First-principles data

amorphous SiO$_{2}$ with a surface OH density of 4.1 nm⁻², band of the O-H stretch of hydrogen-bonded OH bonded to Si (the highest in wavenumber of 3 such; one mode per cell) at the reacting site after the step O-H* + SiMe3(OMe) → O-SiMe2(OMe)* + CH4, simulation cell of 1.5 nm²; DFT-PBEsol (remark: not checked against measurements; one small patch, and a learned potential made the glass; the product may have lower forms; rough, from few k-points); in-plane IR intensity per cell (x + y): 760 km/mol